Q: What does DFT-HSE06 give for monoclinic Ca₂MgAsClI₂ [Pm]?
A: The lowest optical phonon at the zone centre (negative if imaginary) is 16.47 cm⁻¹.

Q: What does PBEsol+DMFT give for cubic CrMn₂Ga [Fm3̄m] (+2.4% biaxial strain in the (001) plane)?
A: The largest lasting moment of a d shell in the paramagnet is 4.103 μB and the largest instantaneous moment of a d shell is 4.239 μB.

Task: estimate the HISS result for CrGa4 [Im-3m] (remark: doubtful).
Answer: density of states within about 0.4 eV of the Fermi level 0.086 states/eV per atom

Q: What does DFT-HSE06 give for cubic Ba₄Po₃Te [Pm3̄m]?
A: The bulk modulus is 28 GPa.

Q: What does DFT-PBEsol give for tetragonal WNi₃Cu₂ [P4/mmm]?
A: The density of states within about 0.2 eV of the Fermi level is 0.807 states/eV per atom, the shear modulus (Hill average) is 84.33 GPa, the Young's modulus (Hill average) is 224.3 GPa, the elastic constant C11 is 347.1 GPa, the elastic constant C12 is 131.6 GPa and the elastic constant C13 is 198.2 GPa.

Task: estimate the DFT-r2SCAN result for Pb3GeS3Se [R3m].
Answer: electron effective mass 0.19 m_e

Q: What does DFT-HSE06 give for monoclinic PbTiO₃ [P2₁/m] (+3% biaxial strain in the (100) plane)?
A: The calculated band gap is 4.11 eV.

Task: estimate the DFT-HSE06 result for cubic Ba₂SrSO₆ [Fm3̄m].
Answer: electron effective mass 0.46 m_e